{"formula": "4H-SiC", "case": "Li replacing C, 4H polytype, quasi-cubic (k) C site, charge +1, Li relaxed off the site, like an interstitial beside a vacancy, no free-carrier scattering, 1e20 defects/cm³", "xc": "HSE06 (partly with r2SCAN force constants) + T-matrix and Boltzmann transport", "remark": "the same calculation in r2SCAN missed its lab check on dopants that give free carriers; from a small supercell, whose images affect the defect strongly", "mean phonon-defect scattering rate at 2 THz (mass perturbation only) [ns⁻¹]": 0.0023, "mean phonon-defect scattering rate at 3 THz (mass perturbation only) [ns⁻¹]": 0.011, "mean phonon-defect scattering rate at 4 THz (mass perturbation only) [ns⁻¹]": 0.036, "mean phonon-defect scattering rate at 6 THz (mass perturbation only) [ns⁻¹]": 0.19, "mean phonon-defect scattering rate at 8 THz (mass perturbation only) [ns⁻¹]": 0.74, "mean phonon-defect scattering rate at 12 THz (mass perturbation only) [ns⁻¹]": 1.4}
{"formula": "tetragonal Ta", "sg": "P4_2/mnm", "case": "He interstitial defect, under 1 bar of He, if no compound forms", "xc": "PBEsol on rescaled r2SCAN geometries", "remark": "not checked against measurements", "log10 of the equilibrium concentration of dissolved He in atoms per host atom at 100 °C": -47.6, "log10 of the equilibrium concentration of dissolved He in atoms per host atom at 400 °C": -29.3, "log10 of the equilibrium concentration of dissolved He in atoms per host atom at 800 °C": -20.7}
{"formula": "AlI3 adsorbed on Al-terminated Al3Ti(110) precovered with 17.9 Ti per nm²", "case": "1.4 nm² cell", "xc": "optB88-vdW//rev-vdW-DF2", "remark": "the same calculation in rev-vdW-DF2 missed its lab check on clean surfaces; the surface itself rearranges; the program warned about an electronic state; an adsorbate has partly split; it may split as it lands", "adsorption energy ΔE_ads (exothermic negative) [eV]": -4.41}
{"formula": "hexagonal Ti2AlC", "sg": "P6_3/mmc", "case": "N_i migration, at the highest saddle for diffusion in three dimensions, N next to 1 C, host C displaced off the lattice sites", "xc": "r2SCAN", "remark": "rough, from a coarse k-mesh", "relaxation volume [Å³]": 5.4}
{"formula": "the aqueous cleavage of the Si-N bond of Si(NH2)2(OH)-NHSiH3 (a cluster model of silicon nitride) by HF2⁻", "case": "2 further explicit waters, etchant at 1 mol/L, associative path", "xc": "ωB97M-V/SMD//B3LYP-D4", "remark": "this method missed its lab check; the change with temperature is unreliable; probably overstates the barrier, as another protonated group would leave first; ωB97M-V's Si-N barriers are far below those from measured etch rates", "activation free energy at 80 °C (largest rise from the reactants or any earlier minimum) [kJ mol⁻¹]": 70.9, "decadic logarithm of the Eyring–Polanyi rate per bond in s⁻¹ at 80 °C with etchant at 1 mol dm⁻³": 2.4}
{"formula": "transition state in the aqueous oxidation of the Ge-Si bond of Ge(SiH3)2(OH)-SiH3 (a cluster model of SiGe) by peracetic acid with HF", "case": "3 further explicit waters, etchant at 1 mol/L, its parts already together, one-step oxidation; at this point: Ge-O forms, Si-O forms, Ge-Si breaks, O-O breaks and H transfer", "xc": "ωB97M-V/SMD//B3LYP-D4", "WBI of the Ge–Si bond to the leaving group": 0.72, "IAO atomic charge at the Ge centre [e]": 0.23, "leaving Si atom charge (IAO) [e]": 0.69, "Wiberg bond index of the forming Ge–O bond": 0.15}
{"formula": "Ru(0001) (clean surface)", "case": "C atom (in C14H18Ru; bonded to H and 2 C, and to Ru of the surface; C-C 1.43 to 1.47 Å, C-surface Ru 2.19 Å) of reacted Ru(EtCp)2 (rearranged), coverage 0.99 per nm²", "xc": "PBEsol ΔSCF on r2SCAN+rVV10 geometries", "remark": "not checked against measurements; other products may be lower", "core-level C 1s binding-energy shift (relative to C bonded to H, 2 C and Ru in gaseous Ru(EtCp)2, the lower in binding energy of 2 such, after adding the adsorbate-free surface's work function) [eV]": -0.89}
{"formula": "bare Rh(111)", "case": "Si atom (bonded to 2 C and 2 Cl) of intact adsorbed SiMe2Cl2, coverage 1.01 per nm²", "xc": "PBEsol ΔSCF on r2SCAN+rVV10 geometries", "remark": "not checked against measurements; at best metastable, as a reacted form is lower", "core-level Si 2p3/2 binding-energy shift (relative to Si bonded to 2 C and 2 Cl in gaseous SiMe2Cl2, after adding the adsorbate-free surface's work function) [eV]": -0.70}
{"formula": "bare Al(111)", "case": "C atom (in C3H9Pt; bonded to 3 H and Pt; C-Pt 2.13 Å; one of 2 alike) of reacted Pt(MeCp)Me3 (split into C3H9Pt (on Al) and C6H7 (on Al)), coverage 0.91 per nm²", "xc": "PBEsol ΔSCF on r2SCAN+rVV10 geometries", "remark": "its lab check passed, but had no case like this; other products may be lower", "binding energy of the C 1s photoemission line (zero at the Fermi level, calibrated using one measured line) [eV]": 283.56}
{"formula": "pristine Hf–O bond near the a-HfO2/a-SiO2 interface (structural model 2)", "case": "0.9 Å into the amorphous HfO2 from interface 1, total charge 0, reaction: among the atoms of Hf-O + H2, a step that breaks Hf-O and H-H and forms Hf-O, Hf-H, Hf-O and O-H", "xc": "r2SCAN+rVV10", "remark": "one path at one site in one model; a more direct path may be much lower; may include a change elsewhere in the stack; the end differs between HSE06 and r2SCAN; not checked against measurements", "reverse activation energy [eV]": 0.15}
{"formula": "gaseous TeCl(NHtBu)", "case": "name: (tert-butylamido)chlorotellurium", "xc": "ωB97M-V//ωB97X-D3(BJ)", "Te 5p AO contribution to the ionized MO (vertical ionization) [%]": 83, "Cl 3p AO contribution to the ionized MO (vertical ionization) [%]": 12, "RMS radius of the orbital vacated by vertical ionization [Å]": 1.8}
{"formula": "In-Ga-O in the amorphous phase (In:Ga at. ratio 3:1)", "case": "O atom (neighbours Ga at 1.97 Å (which has 5 O), Ga at 2.05 Å (6 O), In at 2.33 Å (6 O), In at 2.33 Å (6 O)), defect-free, quenched sample 6", "xc": "LAK ΔSCF on r2SCAN geometries", "remark": "not checked against measurements; a learned potential made the glass", "O 1s core-level binding energy shift relative to the O average in the defect-free film [eV]": -0.44}